First-principles data

Formula; Space group; Functional; Result
hexagonal TaWSi4; #181; DFT (r2SCAN); bulk modulus 215 GPa
cubic GdNi7O12 (110) surface; #204; RPBE; "adsorption energy of H by RPBE -1.51 eV; adsorption energy of Cl by RPBE -0.03 eV; adsorption energy of H less that of Cl by RPBE -1.48 eV"